First-principles data

RbBaHgBi (F-43m); MN15-L; conduction-band effective mass 0.19 m₀
SrSnHgO2Br2 (Cm); PBEsol; conduction-band effective mass 0.71 m₀
Pb₃CdSe₂Te₂ (R3m); rev-vdW-DF2; conduction-band effective mass 0.17 m₀
HfZrTiS₆ (P312); rVV10; conduction-band effective mass 0.71 m₀
Mg₆HgS₆Se (R3m); r2SCAN; conduction-band effective mass 0.29 m₀
BePb4SSe4 (R3m); HSE06; conduction-band effective mass 0.70 m₀
Sr₂AlBiO₆ (I4/m); LDA+U; conduction-band effective mass 0.38 m₀
Cs₂SiGeH₆ (Pm); PBEsol+D3; conduction-band effective mass 0.84 m₀
Pb4SnSSe4 (R3m); BEEF-vdW; conduction-band effective mass 0.15 m₀
CdInPSe (R3m); LDA; conduction-band effective mass 0.04 m₀
CuHg₂AlS₄ (I-4); PBEsol (remark: doubtful: the gap is so narrow that the bands may be inverted); conduction-band effective mass 0.05 m₀
Mg2AsSbO6 (R-3); r²SCAN+D3(BJ); conduction-band effective mass 0.45 m₀
K₂TlInO₄ (P2/m); r²SCAN+D3(BJ)-ATM; conduction-band effective mass 0.33 m₀
BeZn₄Se₅ (I-4); PBEsol; conduction-band effective mass 0.12 m₀
MgSn₃O₄ (I4mm); rVV10; conduction-band effective mass 0.37 m₀
Cs5AgBr4 (I4/mmm); r2SCAN; conduction-band effective mass 0.45 m₀